Simulation summary

formula, symmetry, case, functional, result, measured
cubic Rb2LiTlCl6, Fm-3m, constrained to the Cs2LiTlCl6 lattice, PBEsol, min. optical phonon freq. at Γ (imag. as negative) -40.30 cm^-1; average high-frequency dielectric constant 3.332; static refractive index n(0) averaged over directions 1.825; birefringence Δn (n_e − n_o) 0.000, -
rhombohedral Ba4MgTe5, R-3m, -, PET-OMat-S (machine-learned potential), min. optical phonon freq. at Γ (imag. as negative) 31.05 cm^-1, -
trigonal Pt2Se3Te, P3m1, "+2% [1-100] uniaxial strain, lateral dimensions fixed", rVV10, min. optical phonon freq. at Γ (imag. as negative) 29.70 cm^-1, -
cubic Rb3SeO4H, P-43m, -, PBEsol, min. optical phonon freq. at Γ (imag. as negative) 43.55 cm^-1; average high-frequency dielectric constant 2.611; static refractive index n(0) averaged over directions 1.616; birefringence Δn (n_e − n_o) 0.000, -
Nb2V2GeSi, P4mm, -, MACE-MPA-0 (machine-learned potential), min. optical phonon freq. at Γ (imag. as negative) 94.97 cm^-1, -
orthorhombic HfO2, Pmn2_1, +3.38% shear deformation between [100] and [010], r²SCAN+D3(BJ)-ATM, min. optical phonon freq. at Γ (imag. as negative) 116.3 cm^-1; average high-frequency dielectric constant 4.689; static refractive index n(0) averaged over directions 2.166, "unstrained HfO2 (phase not stated): electronic permittivity 4 (from refractive index squared), refractive index 1.95 (infrared)"
monoclinic IrSbP, P2_1/c, "+3% biaxial strain in (001), no Poisson relaxation", PBEsol, min. optical phonon freq. at Γ (imag. as negative) 93.95 cm^-1, -
orthorhombic VNbSiGe, Pmm2, -, HSE06, min. optical phonon freq. at Γ (imag. as negative) 153.0 cm^-1, -
tetragonal Al4P3As, I-42m, -, PBEsol, "min. optical phonon freq. at Γ (imag. as negative) 119.5 cm^-1; average high-frequency dielectric constant 8.618; directionally averaged lattice thermal conductivity κ_L at 300 K 39.58 W m⁻¹ K⁻¹; 300 K lattice thermal conductivity (LTC) transverse to the c axis 40.52 W m⁻¹ K⁻¹; κ_L along the c axis at 300 K 37.70 W m⁻¹ K⁻¹; κ_l,avg (300 K, no isotope scattering) 39.58 W m⁻¹ K⁻¹", -
orthorhombic ReVB2, Amm2, -, PET-OMat-S (machine-learned potential), min. optical phonon freq. at Γ (imag. as negative) 215.2 cm^-1, -
tetragonal Ti2Ag, I4/mmm, "ε_[001] = -1%, uniaxial", PBEsol, min. optical phonon freq. at Γ (imag. as negative) 133.9 cm^-1, -
monoclinic InGaSe2I2, Cm, (010)-plane biaxial strain: -0.75%, HSE06+D3(BJ), min. optical phonon freq. at Γ (imag. as negative) 32.67 cm^-1, -